First-principles data

LDA run on rutile TiO2 with 1 B for Ti and 1 interstitial H in 8 formula units, lowest arrangement found, stress-free, space group P1, the ideal rutile cell's axes a ≤ b, single domain at 0 K and fixed strain (remark: the same calculation in r2SCAN+rVV10 missed its lab check; the cell is polar, so this may be a frozen ferroelectric's response; undoped rutile TiO2 comes out much too soft) finished: effective k value along b over ±1 MV/cm = 81.8, induced polarization ΔPb at 1 MV/cm (E ∥ b, polarity with the weaker response) = 7.11 μC/cm2, energy storage density at 1 MV/cm along b, in the stiffer direction = 3.54 J/cm³, P_ind along b at 1 MV/cm (softer field polarity) = 7.19 μC/cm2, volumetric capacitive energy density at 1 MV cm⁻¹ along b, for the field sign giving the larger induced polarization = 3.59 J/cm³
TASK on r²SCAN geometries run on Si:C (Fd-3m, [C] = 7.7×10²⁰ cm⁻³, 1.56% of Si sites), without spin-orbit coupling, periodic arrangement of neutral dopant atoms, undoped bulk r2SCAN cell dimensions (remark: not checked against measurements) finished: impurity scattering potential for electrons (rms matrix element times cell volume) at q = 0.58 Å⁻¹ and 0.04 eV from the conduction band edge = 33 eV Å³
optB88-vdW//r²SCAN+rVV10 run on bare molybdenum(110), MoO2Cl2 adsorbed on a full inhibitor layer of methanesulfonic acid (bound by MeSO3H → CH3SO3* + ½ H2; 5.9 per nm²), less one molecule per cell,, slab cell with a surface area of 1.54 nm² (remark: not checked against measurements; the reference layer relaxed to a lower form) finished: E_ads of the molecule (negative = bound) = -1.32 eV
r²SCAN+rVV10 run on a-Si₃N₄ with an areal density of 4.3 per nm² for NH₂ and 4.3 per nm² for NH, bis(ethylbenzene)molybdenum adsorbed on a full inhibitor layer of acetic acid (bound by AcOH + NH2* → C2H3O2* + NH3; 4.3 per nm²), slab cell with a surface area of 1.16 nm² (remark: crowded by its periodic images; one patch of a glass that a learned potential made; the slab has a lower form) finished: d(H_mol···O_inh), shortest = 2.41 Å, h(Mo) of the precursor above the uppermost heavy atom of the unperturbed layer = 1.6 Å, adsorbate net charge from Bader analysis = 0.03 e
HSE06 on r²SCAN geometries (VASP) run on InAs in F4̄3m, Si_In at the ISF on the (111) plane, defect charge of +1 (remark: not checked against measurements; uncertain by about 0.005 eV from the potential step across the fault) finished: dopant segregation energy at the site closest to the fault plane, taken from the side of the polar fault with the lower dopant energy, negative values meaning segregation is favored = 0.023 eV, minimum segregation energy over sites near the planar fault, for the side of the polar fault on which the defect has the lower energy, negative if bound to the fault = -0.008 eV
LDA run on wurtzite-type Ga₀.₇₅Sc₀.₂₅N with aluminum substituted on 50% of the cation sites, 0 GPa, Al₂₄Sc₁₂Ga₁₂N₄₈ quasirandom supercell, single configuration, one polar domain (remark: not checked against measurements) finished: piezoelectric constant e33 = 2.17 C m⁻², piezoelectric constant e31 = -0.70 C m⁻², piezoelectric constant e15 = -0.30 C m⁻², piezoelectric modulus e31,f of a laterally clamped film = -1.85 C m⁻²
RPBE ΔSCF on r²SCAN+rVV10 geometries run on bare RuAl (110) substrate, C atom (bonded to 2 H and 2 C; one of 2 alike) of intact adsorbed (benzene)(1,3-cyclohexadiene)ruthenium, coverage 1.00 × 10¹⁴ cm⁻² (remark: its lab check passed, but had no case like this; partly dissociated, with a bond stretched by over 18%; at best metastable, as a reacted form is lower; the hole is probably overscreened in this small cell; a charge-transfer final state, so the main line may lie higher) finished: binding energy Eb of the carbon 1s level with respect to the Fermi energy after calibration to one experimental line = 285.50 eV
r²SCAN run on non-crystalline In–Ga–Zn oxide with [In]:[Ga]:[Zn] = 3:2:1, In atom (neighbours O at 2.05, 2.06, 2.07 and 2.08 Å; nearest metal Zn at 3.11 Å; 4.8 Å from the defect) at an O vacancy (charge +1; the missing O was bonded to 1 In and 2 Ga; nearest metals Ga at 1.8 Å, Ga at 2.1 Å, In at 2.6 Å, Ga at 3.3 Å and Zn at 3.6 Å) (remark: a learned potential made the glass; it may ionize in a larger cell; this form is never the stable one in HSE06) finished: s-like net spin within the atom's PAW radius = 0.004 electrons, p-electron spin moment of the atom within its PAW sphere = 0.001 electrons, l = 2 spin population in the atom's PAW augmentation sphere = 0.000 electrons
optB88-vdW//r²SCAN+rVV10 run on a-SiO₂ slab with 4.1 surface OH per nm², Mo(CO)6 adsorbed on a full inhibitor layer of butyl(dimethylamino)dimethylsilane (bound by SiMe2(nBu)(NMe2) + H* → SiC6H15* + C2H7N; 2.1 per nm²), slab cell with a surface area of 1.45 nm² (remark: not checked against measurements; one patch of a glass that a learned potential made; the slab has a lower form) finished: E_ads of the molecule (negative = bound) = -0.61 eV
r²SCAN run on amorphous InGaZnO4, In atom (bonded to 5 O at 2.10 to 2.20 Å), defect-free, quenched sample 1 (remark: such values missed their lab check, which had only other elements; a learned potential made the glass; the sign means little, as η is near 1) finished: ¹¹⁵In NQCC (C_Q) = -156 MHz, electric-field-gradient (EFG) asymmetry η = 0.91
r²SCAN with semicore states run on amorphous Ga-Zn oxide (Ga:Zn = 5:1), O atom (bonded to 3 Ga at 1.85 to 1.98 Å), defect-free, quenched sample 1 (remark: such values missed their lab check; a learned potential made the glass; the sign means little, as η is near 1) finished: ¹⁷O quadrupolar coupling constant C_Q = 4.26 MHz
harmonic transition-state theory on optB88-vdW//rev-vdW-DF2 run on *SiBrI₃ → *SiBrI₂ + *I on t-WSi₂(112) (tetragonal phase, Si-terminated) (remark: the same calculation in rev-vdW-DF2 missed its lab check on barriers; an adsorbate has partly split) finished: 200 °C forward rate constant, log10(k/s⁻¹) = 11.3, 300 °C forward rate constant, log10(k/s⁻¹) = 11.4, 400 °C forward rate constant, log10(k/s⁻¹) = 11.5
HSE06 + transition-state theory with a kT/h prefactor run on oxygen vacancy (V_O) close to the interface between amorphous HfO₂ and amorphous InGa₃Zn₂O₈, 0.9 Å into the amorphous HfO2 from interface 2, total charge +2, reaction: H in the O vacancy + H on a nearby anion → the vacancy + H2 (remark: one path at one site in one model; not checked against measurements) finished: log10 kf (kf in s⁻¹, ZPE-corrected) at 125 °C = -6.9, log10 kf (kf in s⁻¹, ZPE-corrected) at 400 °C = 1.4, log10 kr (s⁻¹, ZPE-corrected, T = 125 °C) = 8.9, log10 kr (s⁻¹, ZPE-corrected, T = 400 °C) = 10.8
r²SCAN+rVV10 run on wurtzite-type GaN with scandium substituted on 25% of the cation sites, (0001) film, +2% biaxial strain, one Ga₃₆Sc₁₂N₄₈ SQS finished: density = 5.254 g/cm^3, effective polar phonon frequency perpendicular to c = 519 cm-1, effective frequency of polar phonons polarised along c = 447 cm-1
r²SCAN+rVV10 run on charge-compensated Mg-doped tetragonal Hf₀.₅Zr₀.₅O₂ (P42/nmc) with Mg on 9.38% of cation sites and vacancies on 4.69% of O sites, no applied stress, one SQS realization with cell contents Zr₁₅Hf₁₄Mg₃O₆₁ (remark: this method missed its lab check) finished: total energy relative to the ferroelectric orthorhombic phase (Pca21) = -17.1 meV per formula unit
HSE run on substitutional defect Sn_W in an unsupported 2H-WSe₂ sheet one monolayer thick finished: most positive stable charge state = 1 e, most negative stable charge state = -2 e
RPBE run on H-decorated Σ3(111)/[11̄0] coherent twin GB in fcc-Rh, number of solute atoms per unit GB area = 1.33 nm⁻² (remark: the same calculation in r2SCAN missed its lab check; the solute's site lies off the boundary plane) finished: minimum segregation energy over all sites, relative to the most stable bulk Rh site (negative if bound) = 0.01 eV
r²SCAN run on non-crystalline In–Ga–Zn oxide with [In]:[Ga]:[Zn] = 3:1:2, Zn atom (bonded to 4 O; 3.92 Å from the defect) at interstitial H (charge -1; as a hydroxyl; nearest metals In at 2.3 Å, In at 2.4 Å, In at 2.4 Å, In at 2.8 Å and In at 2.9 Å) (remark: such values missed their lab check; a learned potential made the glass; it may ionize in a larger cell; metals trap two of the electrons, and in HSE06 such forms are almost never as stable as charge +1) finished: ⁶⁷Zn NMR quadrupolar coupling parameter C_Q = -20.1 MHz, electric-field-gradient (EFG) asymmetry η = 0.79
GGA-PBEsol run on clean (2 × 1) Si(001) surface, band of the rock of AsH2 bonded to Ge (one mode per cell) at the reacting site after the step AsH3(g) → AsH2* + H* (at neighbouring atoms of two dimers in one row (bare Ge and bare Ge)), A_cell = 2.4 nm² (remark: the product may have lower forms) finished: harmonic vibrational wavenumber ν̃ = 592 cm-1
harmonic transition-state theory on r²SCAN+rVV10//rev-vdW-DF2 run on the reaction MoOBr4* → MoBr4* + O* on Si-terminated tetragonal MoSi2(112) (remark: the same calculation in rev-vdW-DF2 missed its lab check on barriers; a lower path, on which other bonds change too, may exist; only an estimate, as no saddle converged) finished: log10 of the reverse rate coefficient in s⁻¹ per surface site at 300 °C, for unit coverages of the reacting species = 7.6, log10 of the reactive sticking probability at 300 °C = 0.0
r²SCAN run on amorphous In-Ga oxide (In:Ga = 1:2), O atom (bonded to 1 In and 2 Ga; 3.36 Å from the defect) at interstitial H (charge +1; as a hydroxyl; nearest metals Ga at 2.5 Å, Ga at 2.6 Å, In at 2.7 Å, Ga at 2.7 Å and In at 2.9 Å) (remark: such values missed their lab check; a learned potential made the glass; includes a lasting rearrangement of the glass) finished: ¹⁷O quadrupolar coupling constant C_Q = 5.31 MHz, electric-field-gradient (EFG) asymmetry η = 0.25
HSE06 + Boltzmann transport with a constant mean free path run on A15 OsNb₃, DFT-r2SCAN optimised crystal structure (remark: the same calculation in r2SCAN missed its lab check) finished: ordinary RH (295 K, B → 0) = 0.177 ×10⁻¹⁰ m³/C
PBEsol on rescaled r²SCAN geometries run on single O atom inserted into amorphous W₄N, in one cell, at the highest saddle of the easiest endless path, with nearby atoms W 2.00, W 2.00, W 2.10, W 2.11 Å away, without zero-point energy (remark: not checked against measurements; the glass itself settled at a site, which makes this unsure; a most stable site has a host atom moved to another place, and a lower one may have been missed; for H in metallic glasses such barriers are mostly above the measured ones; a learned potential made the glass) finished: Ea for diffusion = 2.18 eV
optB88-vdW//rev-vdW-DF2 run on reaction Al(CH₃)₂Cl₂* + ScCl₂* → Al(CH₃)Cl₂* + Sc(CH₃)Cl₂* on the Al/Sc-terminated Al₃Sc(111) surface (remark: this method puts whole depositions too far uphill) finished: reaction energy relative to isolated adsorbed species, without coadsorbate interactions = -0.30 eV